Computed values

SrRbCO3F (11-20) surface in #187, t_film = 13.2 Å; r2SCAN+D3(BJ); ionization potential (IP) 5.6 eV
Ru, (0001)-oriented film, approximately 8 Å thick, with Fe on the outermost Ru sites; PBEsol; E_vac − E_F 4.6 eV
W2Se3S in #8; optB88-vdW; calculated largest spacing between adjacent energy levels near the Fermi level 0.943 eV; calculated energy of the lowest unoccupied state relative to the highest occupied state 0.943 eV
Al3Cu3AgPt5 in #10, neutral Cu_Al center (next to 4 Cu and 8 Pt), 24 atoms per supercell; PBEsol; density of states N(E) averaged over approximately E_F ± 0.4 eV 0.241 states/eV per atom
HfTiNbN3 in C2; r²SCAN; atomic volume 11 Å3/atom
NiAsSe in #198, Si_As center, 1 out of 8; r²SCAN; density of states N(E) averaged over approximately E_F ± 0.4 eV 0.459 states/eV per atom
PtZrSn2S8, two-dimensional crystal; HSE06 (remark: doubtful: it includes the strain energy of another functional's geometry); enthalpy of mixing from the two-dimensional end members SnPtS4 and SnZrS4 of the same structure type 29.22 meV/atom
Sb4SeTe5 (010) surface in #8, t_film = 8.5 Å; PBEsol; EA 4.1 eV
HfZrSe4 in R-3m, (11-20) surface, 7.4 Å film; r²SCAN (remark: doubtful: it includes the strain energy of another functional's geometry); specific surface energy 0.3 J m⁻²
ZrHf4N5 in #139; MACE-MPA-0 (machine-learned potential); G_Hill 126.9 GPa; polycrystalline Young's modulus (Hill) 330.1 GPa; c11 434.8 GPa; c12 225.8 GPa; c13 163.2 GPa; c33 508.0 GPa
ZrTiN2 (110) surface in #123, t_film = 4.4 Å; PET-OMAD-S (machine-learned potential); specific surface energy 1.3 J m⁻²
Al7Cu (010) surface in #65, t_film = 17.3 Å; PBE; specific surface energy 1.0 J m⁻²
HfSiC2 in #160, neutral Si_Hf center, 28-atom supercell, elemental reference states; PET-OMat-S (machine-learned potential); formation energy E_f 0.1 eV
SnHfO4 (110) surface in #12, t_film = 11.3 Å; PBE; mean nearest-neighbour distance 2.029 Å; distance between the top and bottom atomic planes of the slab 9.983 Å; separation of the closest pair of atoms 1.944 Å
Ni2Pt (001) surface in #71, t_film = 3.9 Å; r²SCAN (remark: doubtful: it includes the strain energy of another functional's geometry); specific surface energy 2.1 J m⁻²
LiB2C4 (010) surface in #38, t_film = 11.8 Å; PBEsol; calculated band gap 0.0 eV